DFT results

A substitutional vanadium dopant in c-silicon (charge 0, spin 1/2, about D2d symmetry, nucleus: V with 4 Si at 2.45 to 2.46 Å, part of the defect and with the most spin) was studied in HSE (remark: the ground state is unsure; sensitive to the k-mesh), where its local spin population from Voronoi analysis equals 1.682 electrons, its s-orbital spin population in the atom's PAW sphere equals 0.020 electrons, its l = 1 component of the spin population in the atom's PAW sphere equals -0.021 electrons and its integrated d spin density inside the atomic PAW sphere equals 1.574 electrons.
Cr on Si's site in α-quartz SiO2 [P3221] (charge +1, spin 1/2, about C2 symmetry, nucleus: Cr with 4 O at 1.67 to 1.68 Å, part of the defect and with the most spin) was studied in PBEsol on HSE06 geometries, where its local spin population from Voronoi analysis equals 0.861 electrons.
Within PBEsol on HSE06 geometries, substitutional carbon on the silicon site in β-silicon nitride (charge -3, spin 1/2, about C1 symmetry, nucleus: Si with 4 N at 1.72 to 1.77 Å, 2.92 Å from the atom with the most spin) (remark: this charge is never the stable one) is found to have a local spin population from Voronoi analysis of 0.017 electrons.
Ruthenium in an interstitial position in monoclinic hafnium oxide (charge +2, spin 1, about Ci symmetry, nucleus: Hf with 7 O at 2.04 to 2.21 Å, 2.97 Å from the atom with the most spin, mean of 2 alike) was studied in DD-PBE0 on HSE06 geometries (remark: the ground state is unsure), where its local spin population from Voronoi analysis equals -0.001 electrons.
Hydrogen in an interstitial position in 4H-silicon carbide [P6_3mc, no. 186] (4H polytype, charge 0, spin 1/2, about C3v symmetry, nucleus: C with 4 Si at 1.88 to 1.89 Å, 2.31 Å from the atom with the most spin, mean of 3 alike) was studied in r²SCAN on HSE06 geometries (remark: this charge is never the stable one), where its local spin population from Voronoi analysis equals 0.038 electrons.